When bulk ZnSe0.5Te0.5 (alloy, F-43m) is measured, the band gap is 2.12 eV. According to HSE06@PBE, the (112̄0) Zn₂SeTe surface (P3m1) (6.3 Å thick layer) has a computed smallest direct gap of 2.943 eV.
Experimentally, bulk SnTe (Fm-3m) has a band gap of 0.18 eV. According to HSE06@PBE, the (110) NaCl-type tin(II) telluride surface (13.6 Å thick layer) has a computed smallest direct gap of 0.781 eV.
At the DFT-HSE06 level, a free-standing 2D crystal of Cu₂WS₂Se₂ (Cmm2) (1-layer-thick film) shows a computed smallest direct gap of 2.585 eV.
According to DFT-PBEsol, the (112̄0) rhombohedral cesium germanium trichloride surface (3.9 Å thick layer) has a computed smallest direct gap of 3.405 eV.
In experiments on bulk ZnS (zinc blende, F-43m), the band gap is 3.68 eV (direct, bulk). According to DFT-HSE06, the (110) surface of zinc-blende ZnS (F-43m) (5.7 Å film) has a computed smallest direct gap of 3.678 eV.
According to HSE06@PBE, the (010) KLiAu₂S₂ surface (Amm2) (5.9 Å thick layer) (remark: doubtful: the cells may differ in a second way, such as a distortion that only some of them made, so their differences needn't come from the stated change) has a computed smallest direct gap of 2.922 eV.
At the HSE06@PBE level, a free-standing 2D crystal of AlSe (aluminum monoselenide) (C2/m) (4 ML) shows a computed smallest direct gap of 2.885 eV.
Measurements on bulk AgInSe2 (I-42d) find a band gap of 1.18 eV. At the DFT-r2SCAN level, the (110) tetragonal silver indium diselenide surface (8.8 Å thick layer) shows a computed smallest direct gap of 1.444 eV.